First-principles data

1. wurtzite GaN alloyed with Sr and Hf at 12.5% and 12.5% of the cation sites, respectively, fully relaxed, single Ga36Sr6Hf6N48 SQS, single domain: DFT-r2SCAN (remark: not checked against measurements) e33 0.87 C/m2, e31 -0.39 C/m2, e15 -0.27 C/m2, e31,eff of a substrate-clamped thin film -0.74 C/m2
2. wurtzite GaN alloyed with Mg and Mo at 6.25% and 2.08% of the cation sites, respectively, fully relaxed, single Ga44Mg3MoN48 SQS, single domain: DFT-r2SCAN (remark: not checked against measurements) e33 0.78 C/m2, e31 -0.42 C/m2, e15 -0.26 C/m2, e31,eff of a substrate-clamped thin film -0.62 C/m2
3. wurtzite GaN alloyed with B at 8.33% of the cation sites, fully relaxed, single Ga44B4N48 SQS, single domain: DFT-r2SCAN (remark: not checked against measurements) e33 0.51 C/m2, e31 -0.35 C/m2, e15 -0.23 C/m2, e31,eff of a substrate-clamped thin film -0.47 C/m2
4. wurtzite AlN alloyed with Be and Zr at 8.33% and 8.33% of the cation sites, respectively, fully relaxed, single Al40Be4Zr4N48 SQS, single domain: r2SCAN+rVV10 (remark: not checked against measurements) e33 1.89 C/m2, e31 -0.66 C/m2, e15 -0.29 C/m2, e31,eff of a substrate-clamped thin film -1.39 C/m2
5. polar orthorhombic (Pca21) Hf0.5Zr0.5O2, stress-free, one quasi-random Hf16Zr16O64 cell, single domain, axis 1 the long one and 3 along the polarization as counted from fluorite: DFT-r2SCAN (remark: not checked against measurements) e33 -1.37 C/m2, e31 -1.87 C/m2, e32 -1.66 C/m2, e15 -0.30 C/m2, e24 0.68 C/m2
6. wurtzite AlN alloyed with Lu at 8.33% of the cation sites, (0001) thin film under -1% biaxial strain, one quasirandom Al44Lu4N48 supercell, monodomain state: DFT (LDA) (remark: not checked against measurements) e33 1.61 C/m2, e31 -0.74 C/m2, e15 -0.42 C/m2, e31,eff of a substrate-clamped thin film -1.33 C/m2
7. barium-doped Hf0.5Zr0.5O2 in the polar Pca2_1 phase, Ba on 3.12% of cation sites with compensating V_O on 1.56% of O sites, Zr16Hf15BaO63 SQS (one configuration), (001) film, in-plane strain 0% biaxial, single domain, long axis labelled 1, polarization axis labelled 3 with its sense taken from the fluorite parent: DFT-r2SCAN (remark: not checked against measurements) e33 -1.35 C/m2, e31 -1.87 C/m2, e32 -1.79 C/m2, e15 -0.32 C/m2, e24 0.59 C/m2
8. polar orthorhombic ZrO2 (space group 29) with a cation-site Ce fraction of 12.5%, Zr28Ce4O64 SQS (one configuration), (001) film, in-plane strain +2% biaxial, single domain, long axis labelled 1, polarization axis labelled 3 with its sense taken from the fluorite parent: DFT-r2SCAN (remark: not checked against measurements) e33 -2.36 C/m2, e31 -3.52 C/m2, e32 -2.26 C/m2, e15 -0.56 C/m2, e24 0.51 C/m2